Relaxed structures from a DFT study of an O vacancy in a stack of monoclinic HfO2(010) between Mo(110) electrodes

They can include metastable forms and reference structures, such as a clean host or a free molecule. Learned potentials proposed many of the starting structures, and made any amorphous part.

A periodic cell (Hf56Mo75O111), relaxed in r2SCAN:
242
Lattice="10.59 0 0 -1.6816 10.0883 0 0.6864 0.2743 29.7696" pbc="T T T"
Mo 1.236 3.595 0.021
Mo 6.807 7.619 0.017
Mo 9.139 2.897 0.061
Mo 1.396 6.316 0.113
Mo 1.692 8.899 0.067
Mo 9 0.205 0.168
Mo 6.682 5.01 0.156
Mo 4.956 0.584 2.135
Mo 2.73 5.293 2.15
Mo 7.61 1.235 2.169
Mo -0.203 1.917 2.235
Mo 2.458 2.594 2.194
Mo 5.164 3.265 2.154
Mo 7.913 3.957 2.183
Mo -0.033 4.6 2.201
Mo 5.399 5.94 2.182
Mo 8.154 6.677 2.207
Mo 0.252 7.263 2.199
Mo 3.017 7.984 2.153
Mo 5.7 8.649 2.169
Mo 8.441 9.338 2.206
Mo 0.543 9.992 2.179
Mo 8.861 0.239 4.415
Mo 0.989 0.912 4.4
Mo 3.701 1.592 4.372
Mo 6.412 2.267 4.375
Mo 9.111 2.932 4.409
Mo 1.243 3.604 4.391
Mo 3.951 4.28 4.372
Mo 6.659 4.96 4.404
Mo 9.375 5.614 4.427
Mo 1.49 6.275 4.381
Mo 4.214 6.968 4.381
Mo 6.932 7.637 4.384
Mo -0.956 8.314 4.434
Mo 1.763 8.98 4.361
Mo 4.467 9.657 4.396
Mo 2.958 7.949 6.535
Mo 4.938 0.552 6.577
Mo 7.648 1.259 6.586
Mo 10.348 1.909 6.63
Mo 2.516 2.611 6.574
Mo 5.192 3.274 6.594
Mo 7.896 3.949 6.636
Mo 0.012 4.619 6.618
Mo 2.711 5.284 6.576
Mo 5.454 5.976 6.611
Mo 0.283 7.322 6.607
Mo 5.684 8.646 6.638
Mo 8.398 9.313 6.642
Mo 0.544 10.017 6.607
Mo 8.118 6.625 6.691
Mo 1.095 0.916 8.691
Mo 6.354 2.246 8.684
Mo 9.158 2.862 8.744
Mo 4.025 7.029 8.652
Mo 1.774 8.962 8.698
Mo 8.763 0.198 8.81
Mo 3.794 1.667 8.846
Mo 1.375 3.544 8.756
Mo 3.917 4.342 8.805
Mo 9.493 5.61 8.759
Mo -0.947 8.319 8.81
Mo 4.535 9.708 8.776
Mo 6.438 5.035 8.892
Mo 1.403 6.178 8.931
Mo 7.016 7.632 8.926
O 3.473 8.563 10.268
O 6.806 3.488 10.375
O 9.405 4.219 10.375
O 0.45 9.177 10.378
O 9.043 1.482 10.527
O 6.714 6.27 10.678
O 3.565 1.448 10.843
O 1.457 6.472 10.976
Hf 0.013 2.658 11.309
Hf 5.028 7.429 11.257
Hf 5.219 2.556 11.402
Hf -0.312 7.418 11.395
Hf 2.659 4.935 11.61
Hf 7.9 4.762 11.727
Hf 2.099 9.74 11.73
Hf 7.445 9.912 11.78
O 0.259 0.847 12.279
O 5.529 0.758 12.293
O 4.422 5.869 12.32
O 9.644 5.852 12.444
O 1.336 3.554 12.634
O 6.029 8.54 12.667
O 3.965 3.475 12.819
O 8.662 8.485 12.787
O 9.262 3.409 12.858
O 6.593 3.481 12.857
O 3.355 8.436 12.942
O 0.731 8.481 12.853
O 8.13 0.848 13.23
O 2.884 0.793 13.297
O 7.141 5.89 13.28
O 1.958 5.828 13.406
Hf 0.144 4.871 13.907
Hf 5.383 4.877 13.907
Hf 4.691 9.849 13.877
Hf -0.563 9.873 13.873
Hf 2.755 2.566 14.305
Hf 8.027 2.589 14.334
Hf 7.288 7.624 14.31
Hf 2.009 7.612 14.364
O 6.278 1.525 14.941
O 0.982 1.562 14.89
O 5.422 6.653 14.921
O 0.143 6.615 14.956
O 8.69 9.024 15.33
O 1.519 3.956 15.449
O 4.164 3.975 15.36
O 9.464 3.984 15.364
O 3.401 9.036 15.414
O 6.056 9.017 15.404
O 6.798 3.989 15.465
O 0.735 9.024 15.468
O 8.944 1.558 15.845
O 8.101 6.601 15.85
O 3.634 1.571 15.861
O 2.812 6.604 15.934
Hf 0.12 2.591 16.471
Hf 5.411 2.584 16.484
Hf -0.702 7.644 16.488
Hf 4.594 7.632 16.505
Hf 2.835 4.826 16.931
Hf 8.122 4.839 16.914
Hf 2.012 9.892 16.928
Hf 7.308 9.89 16.899
O 10.757 0.833 17.521
O 4.626 5.863 17.543
O 9.902 5.876 17.538
O 5.449 0.846 17.564
O 5.88 8.505 17.946
O 6.712 3.446 17.961
O 9.358 3.447 18.018
O 1.416 3.452 17.971
O 4.072 3.455 18.044
O 0.588 8.483 17.969
O 8.521 8.5 18.018
O 3.235 8.502 18.066
O 2.801 0.829 18.447
O 8.099 0.83 18.429
O 7.253 5.879 18.439
O 1.981 5.862 18.476
Hf 5.493 4.841 19.077
Hf 0.193 4.852 19.061
Hf -0.635 9.901 19.063
Hf 4.652 9.887 19.082
Hf 2.78 2.598 19.534
Hf 8.087 2.58 19.499
Hf 1.941 7.627 19.524
Hf 7.232 7.629 19.502
O 1.017 1.572 20.12
O 0.179 6.591 20.145
O 5.459 6.598 20.139
O 6.317 1.549 20.151
O 9.547 3.984 20.529
O 8.656 9.015 20.515
O 4.18 3.983 20.563
O 6.864 3.978 20.625
O 0.711 9.023 20.634
O 3.364 9.017 20.567
O 6.006 9.009 20.637
O 8.968 1.546 21.004
O 8.112 6.588 21.025
O 3.664 1.559 21.058
O 2.81 6.587 21.068
Hf 0.168 2.601 21.652
Hf 5.446 2.589 21.67
Hf -0.721 7.642 21.658
Hf 4.582 7.612 21.69
Hf 2.878 4.838 22.127
Hf 8.154 4.84 22.1
Hf 2.005 9.88 22.101
Hf 7.296 9.89 22.073
O 5.465 0.841 22.734
O 10.778 0.807 22.67
O 4.663 5.853 22.738
O 9.924 5.872 22.698
O 6.759 3.441 23.132
O 9.393 3.431 23.143
O 1.475 3.501 23.076
O 0.552 8.516 23.146
O 3.199 8.495 23.24
O 5.835 8.488 23.175
O 8.486 8.476 23.172
O 4.121 3.454 23.268
O 8.11 0.789 23.615
O 2.89 0.789 23.69
O 2.03 5.892 23.702
O 7.298 5.874 23.675
Hf 0.218 4.887 24.229
Hf -0.704 9.904 24.242
Hf 5.546 4.826 24.3
Hf 4.598 9.901 24.267
Hf 2.864 2.562 24.692
Hf 8.18 2.558 24.654
Hf 1.856 7.663 24.713
Hf 7.19 7.66 24.687
O 1.077 1.62 25.15
O 0.091 6.649 25.246
O 6.42 1.505 25.362
O 5.412 6.592 25.354
O 9.541 4.004 25.575
O 8.526 9.072 25.643
O 6.948 3.891 25.784
O 4.325 4.033 25.841
O 3.237 9.064 25.775
O 1.633 3.939 25.885
O 0.565 8.989 25.875
O 5.88 8.988 25.892
O 9.254 1.495 26.092
O 3.884 1.675 26.243
O 2.692 6.659 26.341
O 7.997 6.688 26.308
Hf 4.452 7.664 26.805
Hf 0.352 2.572 26.886
Hf 9.737 7.692 26.872
Hf 5.702 2.566 26.992
Hf 8.303 4.834 27.16
Hf 2.973 4.856 27.2
Hf 1.568 10.143 27.237
Hf 7.006 10.061 27.216
O 1.51 1.033 27.597
O 10.051 5.833 27.629
O 7.217 1.322 27.916
O 9.354 3.263 27.926
O 4.545 5.993 28.058
O 6.66 4.101 28.289
O 8.525 9.063 28.305
O 4.965 0.343 28.387
Mo 1.716 1.288 29.633
Mo 10.065 6.016 29.622
Mo 5.044 9.987 29.558
Mo 4.575 4.485 29.667
Mo 4.994 7.295 29.714
Mo -0.28 8.58 29.704
Mo 4.346 1.884 29.765
Mo 7.18 2.494 29.756

A periodic cell (Hf56Mo75O111), relaxed in HSE06:
242
Lattice="10.59 0 0 -1.6816 10.0883 0 0.6864 0.2743 29.7696" pbc="T T T"
Mo 3.655 1.617 0.024
Mo 6.478 2.226 0.011
Mo 9.135 2.871 0.077
Mo 1.246 3.574 0.073
Mo 6.808 7.632 0.053
Mo 1.68 8.891 0.116
Mo 9.005 0.207 0.197
Mo 6.683 5 0.181
Mo 1.37 6.33 0.164
Mo 4.956 0.578 2.153
Mo 7.601 1.23 2.179
Mo 2.459 2.578 2.213
Mo 5.159 3.259 2.165
Mo 7.914 3.954 2.183
Mo -0.036 4.587 2.215
Mo 2.728 5.288 2.171
Mo 5.399 5.932 2.19
Mo 8.153 6.678 2.223
Mo 0.245 7.246 2.22
Mo 3.021 7.975 2.166
Mo 5.703 8.645 2.187
Mo 8.434 9.339 2.219
Mo 0.54 9.982 2.194
Mo -0.206 1.911 2.253
Mo 8.862 0.23 4.422
Mo 0.991 0.906 4.399
Mo 3.699 1.586 4.376
Mo 6.418 2.263 4.375
Mo 9.106 2.921 4.411
Mo 1.244 3.597 4.397
Mo 3.948 4.271 4.369
Mo 6.659 4.952 4.4
Mo 9.372 5.599 4.426
Mo 1.493 6.264 4.383
Mo 4.217 6.96 4.382
Mo 6.933 7.63 4.378
Mo -0.953 8.31 4.444
Mo 1.763 8.971 4.359
Mo 4.467 9.649 4.401
Mo 2.959 7.938 6.526
Mo 4.946 0.542 6.565
Mo 7.647 1.248 6.581
Mo 10.351 1.898 6.624
Mo 2.522 2.602 6.568
Mo 5.197 3.259 6.586
Mo 7.903 3.935 6.625
Mo 0.017 4.611 6.602
Mo 2.715 5.276 6.563
Mo 5.462 5.963 6.592
Mo 0.287 7.315 6.591
Mo 5.685 8.636 6.626
Mo 8.402 9.309 6.631
Mo 0.551 10.015 6.607
Mo 8.124 6.609 6.681
Mo 4.02 7.025 8.624
Mo 1.122 0.893 8.674
Mo 6.338 2.247 8.663
Mo 9.169 2.851 8.712
Mo 1.382 3.526 8.717
Mo 9.51 5.594 8.725
Mo 1.789 8.941 8.689
Mo 4.526 9.687 8.741
Mo 8.766 0.189 8.768
Mo 3.808 1.663 8.829
Mo 3.924 4.35 8.766
Mo -0.921 8.293 8.761
Mo 6.429 5.019 8.87
Mo 1.403 6.16 8.905
Mo 7.02 7.62 8.869
O 3.494 8.525 10.223
O 6.798 3.494 10.347
O 9.384 4.21 10.34
O 0.427 9.186 10.329
O 9.056 1.475 10.483
O 6.736 6.251 10.623
O 3.563 1.466 10.817
O 1.45 6.468 10.939
Hf 5.08 7.399 11.191
Hf 0.005 2.666 11.276
Hf 5.213 2.567 11.377
Hf -0.301 7.413 11.36
Hf 2.659 4.947 11.588
Hf 7.902 4.755 11.711
Hf 2.089 9.762 11.709
Hf 7.424 9.926 11.763
O 5.505 0.776 12.286
O 0.226 0.866 12.276
O 4.414 5.892 12.305
O 9.636 5.863 12.42
O 1.322 3.572 12.607
O 6 8.544 12.642
O 9.249 3.423 12.841
O 3.956 3.494 12.802
O 6.586 3.492 12.84
O 0.707 8.493 12.823
O 8.632 8.511 12.779
O 3.303 8.488 12.949
O 8.104 0.854 13.207
O 7.119 5.904 13.243
O 2.856 0.803 13.265
O 1.935 5.844 13.375
Hf 0.14 4.878 13.89
Hf 5.377 4.887 13.89
Hf -0.579 9.88 13.854
Hf 4.673 9.853 13.861
Hf 2.751 2.568 14.293
Hf 8.019 2.588 14.325
Hf 7.275 7.628 14.296
Hf 1.993 7.622 14.352
O 6.283 1.525 14.94
O 0.99 1.561 14.891
O 5.43 6.648 14.924
O 0.142 6.615 14.952
O 8.684 9.021 15.325
O 1.518 3.953 15.431
O 4.163 3.972 15.35
O 9.464 3.979 15.354
O 3.397 9.033 15.419
O 6.049 9.015 15.392
O 6.798 3.984 15.454
O 0.728 9.023 15.455
O 3.641 1.569 15.84
O 8.95 1.556 15.828
O 8.105 6.599 15.828
O 2.819 6.601 15.908
Hf 0.115 2.592 16.463
Hf 5.406 2.585 16.477
Hf -0.711 7.645 16.48
Hf 4.587 7.632 16.5
Hf 2.832 4.832 16.923
Hf 8.119 4.845 16.906
Hf 2.008 9.895 16.922
Hf 7.303 9.894 16.892
O 10.739 0.84 17.528
O 9.883 5.884 17.544
O 5.432 0.853 17.572
O 4.605 5.87 17.554
O 5.873 8.513 17.944
O 1.41 3.463 17.962
O 4.065 3.464 18.041
O 6.706 3.456 17.958
O 9.351 3.457 18.013
O 0.581 8.494 17.965
O 8.514 8.51 18.016
O 3.227 8.511 18.067
O 2.786 0.836 18.435
O 8.083 0.835 18.419
O 7.237 5.885 18.427
O 1.962 5.871 18.459
Hf 5.491 4.845 19.077
Hf 0.191 4.856 19.059
Hf -0.637 9.905 19.061
Hf 4.65 9.891 19.082
Hf 2.782 2.595 19.536
Hf 8.086 2.578 19.499
Hf 1.939 7.623 19.527
Hf 7.231 7.628 19.504
O 1.029 1.57 20.133
O 6.33 1.545 20.165
O 0.191 6.586 20.159
O 5.473 6.594 20.154
O 9.55 3.976 20.532
O 8.661 9.008 20.521
O 4.187 3.974 20.571
O 6.868 3.971 20.629
O 0.716 9.015 20.641
O 3.369 9.008 20.573
O 6.011 9.003 20.642
O 8.982 1.542 21.001
O 8.127 6.584 21.019
O 3.68 1.554 21.053
O 2.825 6.581 21.063
Hf 0.168 2.599 21.66
Hf 5.448 2.585 21.679
Hf -0.72 7.64 21.666
Hf 4.584 7.61 21.698
Hf 2.88 4.839 22.138
Hf 8.156 4.841 22.106
Hf 2.01 9.881 22.11
Hf 7.301 9.892 22.08
O 10.768 0.812 22.692
O 9.914 5.876 22.722
O 5.457 0.845 22.758
O 4.653 5.855 22.758
O 6.759 3.447 23.143
O 1.472 3.508 23.094
O 9.392 3.438 23.153
O 0.555 8.518 23.161
O 3.201 8.502 23.25
O 5.837 8.495 23.189
O 8.488 8.483 23.182
O 4.12 3.459 23.285
O 8.109 0.792 23.622
O 2.88 0.793 23.69
O 2.02 5.896 23.704
O 7.288 5.878 23.674
Hf 0.221 4.888 24.24
Hf 5.553 4.827 24.311
Hf -0.696 9.903 24.256
Hf 4.608 9.902 24.284
Hf 2.873 2.553 24.715
Hf 8.189 2.552 24.672
Hf 1.868 7.662 24.733
Hf 7.198 7.658 24.704
O 1.093 1.609 25.179
O 0.115 6.646 25.281
O 6.449 1.5 25.394
O 5.435 6.586 25.379
O 9.558 3.988 25.593
O 8.546 9.055 25.662
O 6.96 3.888 25.796
O 3.264 9.039 25.789
O 1.654 3.919 25.919
O 4.337 4.023 25.868
O 0.585 8.991 25.898
O 5.896 8.98 25.917
O 9.257 1.487 26.125
O 3.914 1.652 26.249
O 2.727 6.638 26.341
O 8.023 6.676 26.307
Hf 4.47 7.647 26.83
Hf 0.362 2.556 26.915
Hf 9.746 7.688 26.887
Hf 5.715 2.575 27.014
Hf 2.985 4.85 27.231
Hf 8.318 4.827 27.179
Hf 1.576 10.149 27.275
Hf 6.99 10.069 27.26
O 1.527 1.028 27.631
O 10.048 5.835 27.665
O 7.195 1.308 27.962
O 9.38 3.272 27.953
O 4.549 5.983 28.098
O 6.697 4.085 28.307
O 8.516 9.091 28.356
O 4.958 0.313 28.455
Mo 10.052 6.037 29.638
Mo 5.02 9.986 29.595
Mo 1.721 1.29 29.658
Mo 4.551 4.494 29.713
Mo -0.305 8.562 29.72
Mo 4.998 7.294 29.754
